Computed values

- LiMnF3 (R3, rhombohedral): r2SCAN meta-GGA E_form -2.96 eV atom⁻¹
- Rb2P2S6 (Immm, orthorhombic): r2SCAN+rVV10 E_form -0.82 eV atom⁻¹
- CoAuO2 (R-3m, rhombohedral): r2SCAN+rVV10 E_form -0.97 eV atom⁻¹
- TlYCl2F2 (P4/mmm): r2SCAN meta-GGA E_form -2.93 eV atom⁻¹